Simulation summary

r2SCAN predicts that bismuth in copper at 600 K has a Gibbs energy of GB segregation of -1.04 eV, a segregation energy at the most favourable site of -1.52 eV and a volume change per solute atom of 16.3 Å3.
r2SCAN predicts that scandium in copper at 550 K has a Gibbs energy of GB segregation of -0.839 eV, a segregation energy at the most favourable site of -0.983 eV and a volume change per solute atom of 9.34 Å3.